Computed values

Task: estimate the HSE06 result for vacant As site near the boundary between Al₂O₃ and In₀.₅Ga₀.₅As(110) (interface 1 (Al₂O₃ on the upper (110) face of In₀.₅Ga₀.₅As), 5.0 Å into In₀.₅Ga₀.₅As, bonded to 2 Ga + 2 In) (remark: one site in one model).
Answer: net spin moment (charge state 0) 1 μB, shortest distance across the vacancy, In-In (charge state 0) 3.11 Å and largest Hirshfeld spin of one atom, on Ga (charge state 0) 0.22 μB

Task: estimate the HSE06 result for C at the Si site near the interface of nitrided SiO₂ over 4H-SiC(112̄0) (3.7 Å inside the 4H-SiC as measured from interface 1, site with 4 bonds to C) (remark: one site in one model).
Answer: net spin moment (charge state -1) 1 μB, length of the C atom's shortest bond, to C (charge state -1) 1.559 Å, intrinsic atomic orbital (IAO) charge of the C atom (charge state -1) -0.02 e and largest Hirshfeld spin of one atom, on C (charge state -1) 0.45 μB

Q: What does RPBE-D3(0) on r²SCAN+rVV10 geometries give for one NO molecule interacting with a free-standing graphene sheet with a ring hexavacancy whose 6 edge atoms are each bonded to one H atom (chemisorbed) (remark: bonds of the sheet break open; the molecule pulls one of the sheet's atoms from its place; one such state, which may not be the lowest)?
A: The net spin moment is 1 μB.

Task: estimate the HSE06 result for a Si dangling bond (backed by three Si) with N in place of the Si near the interface of SiO2 on Si0.75Ge0.25(001) strained to Si (0.8 Å into the Si0.75Ge0.25 from interface 2) (remark: one site in one model).
Answer: net spin moment (charge state 0) 0.00 μB, length of the N atom's shortest bond, to Si (charge state 0) 1.860 Å and intrinsic atomic orbital (IAO) charge of the N atom (charge state 0) -0.95 e

Q: What does HSE06 give for a Ge vacancy near the interface of SiO2 on Si0.5Ge0.5(001) strained to Si (6.2 Å into the Si0.5Ge0.5 from interface 2, at a site bonded to 2 Ge + 2 Si) (remark: one site in one model)?
A: The net spin moment (charge state 0) is 0.00 μB and the shortest distance across the vacancy, Si-Ge (charge state 0) is 2.82 Å.

Task: estimate the rev-vdW-DF2 on r²SCAN+rVV10 geometries result for one F atom on free-standing monolayer 1H-MoS2 with one S vacancy in the upper face (at the transition state for passing through) (remark: bonds of the sheet break open).
Answer: net spin moment 1 μB

Q: What does HSE06 give for N_O defect near the interface between amorphous Al₂O₃ and the amorphous In₃GaZn₂O₈ beneath it (0.2 Å deep in the a-Al₂O₃ layer measured from interface 1, bonded to 3 Al) (remark: one site in one model)?
A: The net spin moment (charge state +1) is 0.00 μB, the length of the N atom's shortest bond, to O (charge state +1) is 1.561 Å and the intrinsic atomic orbital (IAO) charge of the N atom (charge state +1) is -0.68 e.

Q: What does HSE06 give for interstitial O near the interface of Al2O3 on Al0.25Ga0.75N(0001) (0.9 Å into the amorphous Al2O3 from interface 1, the Ga face, (0001), of Al0.25Ga0.75N against Al2O3, bonded to 3 Al at charge +1, bonded to 3 Al at charge -2) (remark: one site in one model; the defect moves or rebonds away from this site; its depth differs with its charge)?
A: The net spin moment (charge state +1) is 1 μB, the length of the O atom's shortest bond, to Al (charge state +1) is 1.765 Å, the intrinsic atomic orbital (IAO) charge of the O atom (charge state +1) is -0.87 e and the largest Hirshfeld spin of one atom, on N (charge state +1) is 0.37 μB.

Q: What does HSE06 give for missing O atom near the interface of amorphous La₂O₃ with amorphous HfO₂ (2.2 Å deep in the a-HfO₂ layer measured from interface 2, bonded to 4 Hf) (remark: one site in one model)?
A: The net spin moment (charge state 0) is 0.00 μB and the shortest distance across the vacancy, Hf-Hf (charge state 0) is 3.22 Å.

Task: estimate the HSE06 result for a Si dangling bond (backed by three N) with added S near the interface of SiO2 on Si3N4 (6.8 Å into the amorphous Si3N4 from interface 1) (remark: one site in one model; the passivant also bonds to other atoms; its rebonding leaves an atom further out short of a bond).
Answer: net spin moment (charge state 0) 1 μB, length of the S atom's shortest bond, to N (charge state 0) 1.741 Å, intrinsic atomic orbital (IAO) charge of the S atom (charge state 0) 0.05 e and largest Hirshfeld spin of one atom, on Si (charge state 0) 0.57 μB

Task: estimate the HSE06 result for V_Ga near the interface of SiO₂ on the polar faces of GaN (5.9-Å depth in GaN relative to interface 1, (0001) (Ga-polar) GaN face adjoining SiO₂, bonded to 4 N atoms) (remark: one site in one model).
Answer: net spin moment (charge state 0) 3 μB, shortest distance across the vacancy, N-N (charge state 0) 3.42 Å and largest Hirshfeld spin of one atom, on N (charge state 0) 0.71 μB

Task: estimate the HSE06 result for In_Hf defect near the interface between amorphous HfO₂ and the amorphous InGa₃Zn₂O₈ beneath it (2.2 Å deep in the a-HfO₂ layer measured from interface 2, bonded to 6 O) (remark: one site in one model).
Answer: net spin moment (charge state -1) 0.00 μB, length of the In atom's shortest bond, to O (charge state -1) 2.030 Å and intrinsic atomic orbital (IAO) charge of the In atom (charge state -1) 1.21 e

Task: estimate the HSE06 result for a Si dangling bond (backed by two Si and one Ge) with N in place of the Si near the interface of HfO2/SiO2 on Si0.5Ge0.5(001) strained to Si (distance into Si₀.₅Ge₀.₅ from interface 1: 0.6 Å (upper (001) face of Si₀.₅Ge₀.₅, SiO₂ overlayer)) (remark: one site in one model).
Answer: net spin moment (charge state 0) 0.00 μB, length of the N atom's shortest bond, to Si (charge state 0) 1.807 Å and intrinsic atomic orbital (IAO) charge of the N atom (charge state 0) -0.94 e

Q: What does HSE06 give for interstitial oxygen near the interface between amorphous ZrO₂ and the underlying amorphous Al₂O₃ (0.2 Å into amorphous Al₂O₃ from interface 2, bonded to 1 Al + 1 O + 2 Zr at charge 0 and to 1 Al + 2 Zr at charge -2) (remark: one site in one model)?
A: The net spin moment (charge state -1) is 1 μB, the length of the O atom's shortest bond, to Al (charge state -1) is 2.010 Å, the intrinsic atomic orbital (IAO) charge of the O atom (charge state -1) is -0.58 e and the largest Hirshfeld spin of one atom, on O (charge state -1) is 0.54 μB.

Task: estimate the r2SCAN result for an interstitial nickel impurity in amorphous hydrogenated silicon-rich nitride (SiN:H, 13% H) (net charge 0, mean of the cells) (remark: the glass is a bond-switching model).
Answer: net spin moment (at the transition state of migration) 0.0 μB, distance from Ni to its nearest atom (at the transition state of migration) 1.72 Å and strain energy of the glass (at the transition state of migration) 0.96 eV

Q: What does HSE06 give for Al replacing one Ge atom in isolated 1L puckered GeSe (remark: such sites, shapes and spins missed their lab check)?
A: The net spin moment (charge -1) is 0.0 μB, the distance from the Al atom to its nearest neighbour, Se (charge -1) is 2.36 Å and the Bader charge of the Al atom (charge -1) is 2.19 e.

Q: What does HSE06 give for Hf on Si's site near the interface of monoclinic HfO2(001) on amorphous SiO2 (6.3 Å deep in the a-SiO₂ layer measured from interface 2, bonded to 4 O) (remark: one site in one model)?
A: The net spin moment (charge state 0) is 0.00 μB, the length of the Hf atom's shortest bond, to O (charge state 0) is 1.915 Å and the intrinsic atomic orbital (IAO) charge of the Hf atom (charge state 0) is 1.69 e.

Q: What does HSE06 give for interstitial oxygen near the interface between amorphous Al₂O₃ and the underlying amorphous SiO₂ (distance to interface 1 = 2.0 Å, in a-Al₂O₃, CN(Al) = 3 at q = +2, CN(Al) = 4 at q = -2) (remark: one site in one model)?
A: The net spin moment (charge state -1) is 1 μB, the length of the O atom's shortest bond, to Al (charge state -1) is 1.754 Å, the intrinsic atomic orbital (IAO) charge of the O atom (charge state -1) is -0.91 e and the largest Hirshfeld spin of one atom, on O (charge state -1) is 0.62 μB.

Task: estimate the HSE06 result for an O vacancy with added N near the interface of amorphous La2O3 on amorphous SiO2 (1.8 Å into the amorphous La2O3 from interface 1) (remark: one site in one model; the passivant doesn't stay bonded at the defect; its depth differs with its charge).
Answer: net spin moment (charge state +4) 1 μB, length of the N atom's shortest bond, to O (charge state +4) 1.321 Å, intrinsic atomic orbital (IAO) charge of the N atom (charge state +4) 0.06 e and largest Hirshfeld spin of one atom, on N (charge state +4) 0.51 μB

Task: estimate the HSE06 result for a Ge vacancy near the interface of GeO2 on Ge(001) (0.9 Å into the Ge from interface 1, at a site bonded to 2 Ge + 2 O) (remark: one site in one model; the defect moves or rebonds away from this site).
Answer: net spin moment (charge state -4) 0.00 μB and shortest distance across the vacancy, O-Ge (charge state -4) 1.79 Å

Task: estimate the r²SCAN+rVV10 result for one N atom on free-standing monolayer h-BN with a six-atom hole (one ring) (where it lands).
Answer: net spin moment 1 μB

Q: What does HSE06 give for O vacancy with added S near the amorphous HfO₂/amorphous In₂O₃ interface (distance from interface 1 into the amorphous HfO₂: 0.0 Å) (remark: one site in one model)?
A: The net spin moment (charge state +2) is 0.00 μB, the length of the S atom's shortest bond, to O (charge state +2) is 1.673 Å and the intrinsic atomic orbital (IAO) charge of the S atom (charge state +2) is 0.19 e.

Q: What does HSE06 give for an O vacancy with added Se near the interface of amorphous SiO2 on amorphous InGaZnO4 (1.3 Å into the amorphous InGaZnO4 from interface 1) (remark: one site in one model)?
A: The net spin moment (charge state +3) is 1 μB, the length of the Se atom's shortest bond, to O (charge state +3) is 1.876 Å, the intrinsic atomic orbital (IAO) charge of the Se atom (charge state +3) is 0.56 e and the largest Hirshfeld spin of one atom, on Se (charge state +3) is 0.64 μB.

Q: What does HSE06 give for a Ga vacancy with added H near the interface of amorphous HfO2 on amorphous InGaZnO4 (1.0 Å into the amorphous InGaZnO4 from interface 1) (remark: one site in one model)?
A: The net spin moment (charge state 0) is 0.00 μB, the length of the H atom's shortest bond, to O (charge state 0) is 0.976 Å and the intrinsic atomic orbital (IAO) charge of the H atom (charge state 0) is 0.38 e.